With r2SCAN+U, we obtain for hexagonal Bi5ZrSm3 (space group P6_3/mcm) a total-energy difference between valence configurations (trivalent minus divalent) of -0.25 eV per ion and a volume contraction on going from the divalent to the trivalent state of 6.9 %.